Calculated properties

Within DD-PBE0 on HSE06 geometries, Be on C's site in C (Fd-3m) (charge -1, spin 1/2, about C3v symmetry, nucleus: Be with 4 C at 1.63 to 1.79 Å, part of the defect, 1.79 Å from the atom with the most spin) is found to have an isotropic hyperfine coupling constant for ⁹Be of 0.56 MHz, a dipolar hyperfine coupling constant T of ⁹Be (A∥ = a_iso + 2T) of -3.66 MHz, a ⁹Be quadrupole coupling constant of 1.99 MHz and a spin density integrated over the atom's Voronoi cell of 0.111 electrons. Within DD-PBE0 on HSE06 geometries, a Be–Zr defect pair (Be_Ga–Zr_Ga) in β-gallium(III) oxide (charge +1, spin 1/2, on the Ga site with 4 O at a mean 1.84 Å and the Ga site with 6 O at a mean 2.00 Å, about C1 symmetry, nucleus: Be with 4 O at 1.60 to 1.87 Å, part of the defect, 1.87 Å from the atom with the most spin) is found to have an isotropic hyperfine coupling constant for ⁹Be of 2.71 MHz, a dipolar hyperfine coupling constant T of ⁹Be (A∥ = a_iso + 2T) of -1.20 MHz, a ⁹Be quadrupole coupling constant of 1.00 MHz and a spin density integrated over the atom's Voronoi cell of -0.006 electrons. An As–Be defect pair (As_N–Be_Ga) in wurtzite gallium nitride (P63mc) (charge 0, spin 1/2, about Cs symmetry, nucleus: Be with 3 N at 1.73 Å and 1 As at 2.28 Å, part of the defect, 2.28 Å from the atom with the most spin) was studied in PBEsol on HSE06 geometries, where its isotropic hyperfine coupling constant for ⁹Be equals 1.33 MHz, its dipolar hyperfine coupling constant T of ⁹Be (A∥ = a_iso + 2T) equals -1.23 MHz, its ⁹Be quadrupole coupling constant equals 1.46 MHz and its spin density integrated over the atom's Voronoi cell equals 0.067 electrons.